Computed values

formula & space group & case & functional & CBM depth below vacuum [eV] \\
\hline
tetragonal Hg$_3$STe$_2$ & No. 119 & (100)-oriented surface, film 4.5 angstroms in thickness & TASK & 3.79 \\
RbMoPO5Cl(100) slab & P4/nmm & 12.9-Å-thick slab & SOGGA & 4.38 \\
orthorhombic TlIn$_4$I$_5$ & No. 71 & (100)-oriented surface, film 7.2 angstroms in thickness & HSE06 & 3.28 \\
monoclinic SrGaTaO$_5$ & No. 15 & (110)-oriented surface, film 10.4 angstroms in thickness & SCAN+rVV10 & 1.97 \\
orthorhombic CsRbPdSe$_2$ & No. 44 & (010)-oriented surface, film 7.6 angstroms in thickness & TM & 2.48 \\
GeAsSe & C2/m & sheet, 5 layers & optB86b-vdW & 4.49 \\
KNaZnSe2 & C2/c & (001) surface, 8.1 Å film & r2SCAN+D3(BJ) & 2.33 \\
Rb3HCl2 & P-3m1 & (10-10) surface, 11.7 Å film & r2SCAN & 0.58 \\